montroydite (HgO), shear strain of +0.75% between the [001] and [100] directions; PBE+D3(BJ); orientationally averaged effective hole mass (harmonic average): 1.277 m₀; strain energy: 0.024 meV/atom; shear stress: 0.059 GPa
strontium magnesium tungsten oxide (Sr₂MgWO₆) [I4/m], (001) plane strained biaxially by -3%, remaining dimensions unchanged; PBE (remark: doubtful); orientationally averaged effective hole mass (harmonic average): 2.141 m₀
SiGe [P3m1]; r2SCAN; orientationally averaged effective hole mass (harmonic average): 0.140 m₀
Ga2AlAs3 [Cm], Cm order with 50% unlike pairs; PBE+D3(BJ); orientationally averaged effective hole mass (harmonic average): 0.120 m₀
Cu2InGaTe4 [I-4], -1.5% uniaxial strain along [001]; PBEsol (remark: doubtful: the gap is so narrow that the bands may be inverted); orientationally averaged effective hole mass (harmonic average): 0.078 m₀
Al₄B₄N₇As [Pmm2]; LDA; orientationally averaged effective hole mass (harmonic average): 0.407 m₀
ordered In₀.₂₅Ga₀.₇₅Se₀.₅S₀.₅ [P3m1]; PBE+D3(BJ); orientationally averaged effective hole mass (harmonic average): 0.251 m₀
potassium lanthanum hafnium oxide (KLaHf₂O₆) [P4/mmm]; AM05 (remark: doubtful); orientationally averaged effective hole mass (harmonic average): 1.559 m₀